r2SCAN ΔSCF on HSE06 geometries gives a Si atom (bonded to 3 Si at 2.35 to 2.41 Å; 3.5 Å from the defect's centre; 8.4 Å into the Si from the interface) at a Si vacancy (charge -2; 6.7 Å into the Si from the interface) in a stack of SiO₂ film on the Si(110) substrate (remark: atoms' shifts narrowly missed their lab check; one small model of the interface; the frozen core made Si's shifts 12% too large in test molecules) a core-level Si 2p binding-energy shift (relative to the mean line inside the Si without the defect) of -0.99 eV.